Calculated properties

Crystal; Space group; Case; Functional; Result
CoNiSi; Pnma; at 5 GPa; MACE-MPA-0 (machine-learned potential); cell volume per atom 10.4 Å³ per atom
rhombohedral NbP6O12; #148; (0001) biaxial strain, ε = +1.2%; r²SCAN+D3(BJ); "density of states N(E) averaged over approximately EF ± 0.4 eV 0.282 states/eV per atom; E(ε) − E(0) 0.057 meV per atom; mean in-plane stress (negative in compression) 0.443 GPa"
NbPt; Pm-3m; -; RPA@r²SCAN; ΔE (vs. Pmma phase) 375.9 meV per atom
trigonal ordered Rb0.5K0.5AgTe; #164; -; B3PW91; computed min. direct gap 1.657 eV